## tetragonal ordered Mg₀.₂₅Hg₀.₂₅Zn₀.₅S (I-42m, #121), (110) slab, top layer Zn₂S₂, then MgHgS₂, from the bulk band edges
DFT-HSE06 results
ionization potential: 6.84 eV

## trigonal tungsten sulfide selenide (WSeS) (P-3m1, #164), (0001) slab, top layer Se, then W, Se and S, from the bulk band edges
r2SCAN+rVV10 results
ionization potential: 5.14 eV

## wurtzite indium monoantimonide, (21-30) slab, top layer InSb, then InSb, from the bulk band edges
r2SCAN+rVV10 results
ionization potential: 4.63 eV
observed: InSb (F-43m): ionisation energy = 4.77 eV

## monoclinic Sn₂SiS₄ (P2₁/c, #14), (100) slab, top layer Sn, then S, from the bulk band edges
r2SCAN+rVV10 results
ionization potential: 5.22 eV

## VFe4AlSi2 (R-3m), (11-20) surface, ending in VFe4AlSi2 over VFe4AlSi2, from the bulk band edges
DFT-r2SCAN results
ionization potential: 4.79 eV

## schafarzikite-type NiSb₂O₄, (210) slab, top layer SbO₂ (out of Ni₂Sb₂O₄), then SbO₂, SbO (out of SbO₂), O, Ni₂Sb₂, O, O, 2 O (out of SbO₂), 2 O (out of SbO₂), Ni₂Sb₂O₂ (out of Ni₂Sb₂O₄) and SbO₂, from the bulk band edges
DFT-HSE06 results
ionization potential: 7.16 eV

## Ba3CaSb2O9 (C2/c), (001) surface, ending in half a plane of Ca over O, from the bulk band edges
DFT-HSE06 results
ionization potential: 5.02 eV

## monoclinic ordered ZnSiAs₀.₅P₁.₅ (C2, #5), (100) slab, top layer half a plane of AsP, then ZnSi, from the bulk band edges
DFT-HSE06 results
ionization potential: 6.00 eV

## monoclinic K₃Ho(PO₄)₂ (P2₁/m, #11), (001) slab, top layer O, then K, from the bulk band edges
DFT-r2SCAN results
remark: 4f levels left out
ionization potential: 4.65 eV

## tetragonal Cu₄O₃ (I4₁/amd, #141), (100) slab, top layer half a plane of Cu, then Cu₂O₃, from the bulk band edges
DFT-r2SCAN results
ionization potential: 5.41 eV

## rhombohedral Ba₃In₄O₉ (R32, #155), (02-27) slab, top layer BaIn₂O₃ (out of Ba₃In₄O₇), then O, from the bulk band edges
DFT-r2SCAN results
ionization potential: 4.88 eV

## hexagonal Ca₂CuZn₂P₃ (P6₃/mmc, #194), (11-20) slab, top layer Ca₂CuZn₂P₃, then Ca₂CuZn₂P₃, from the bulk band edges
DFT-HSE06 results
ionization potential: 3.77 eV

## triclinic In₄Sn₃O₁₂ (P1, #1), (20-1) slab, top layer 2 O, then 2 O and O, from the bulk band edges
DFT-HSE06 results
ionization potential: 8.15 eV

## monoclinic Mg₂Ti₃O₈ (C2/m, #12), (100) slab, top layer Mg, then 4 O, from the bulk band edges
DFT-HSE06 results
ionization potential: 6.68 eV

## orthorhombic Ca₃As₄ (Fdd2, #43), (130) slab, top layer half a plane of As, then 2 Ca (out of 3 Ca) and 2 As, from the bulk band edges
DFT-HSE06 results
ionization potential: 4.17 eV

## hexagonal Sr₂CuAgAs₂ (P-6m2, #187), (10-12) slab, top layer CuAs, then 2 Sr, from the bulk band edges
DFT-r2SCAN results
ionization potential: 3.00 eV

## pyrite ferrous disulfide, (110) slab, top layer S, then Fe₂S₂, from the bulk band edges
DFT-HSE06 results
ionization potential: 6.39 eV

## double perovskite NaLa₂OsO₆, (001) slab, top layer half a plane of La, then O, from the bulk band edges
DFT-r2SCAN results
ionization potential: 2.75 eV

## triclinic CuNbO₃F (P-1, #2), (010) slab, top layer O, then Cu, from the bulk band edges
DFT-HSE06 results
ionization potential: 8.46 eV

## monoclinic Mg₂Mn(PO₄)₂ (P2₁/c, #14), (011) slab, top layer O, then Mg, O, P and O, from the bulk band edges
r2SCAN+U results
ionization potential: 6.60 eV

## rhombohedral nickel(II) stannate (NiSnO₃) (R3c, #161), (11-20) slab, top layer O, then 2 O, from the bulk band edges
DFT-HSE06 results
ionization potential: 8.26 eV

## spinel zinc aluminum sulfide, (111) slab, top layer half a plane of Al, then S, from the bulk band edges
DFT-r2SCAN results
ionization potential: 7.52 eV

## tetragonal CuInSiTe₄ (I-4, #82), (001) slab, top layer half a plane of Si, then 2 Te, from the bulk band edges
DFT-HSE06 results
ionization potential: 5.55 eV

## defect chalcopyrite CdGa2Se4 (I-4), (112) surface, ending in 1.5 Se (out of 2 Se) over CdGa2, from the bulk band edges
DFT-HSE06 results
ionization potential: 6.84 eV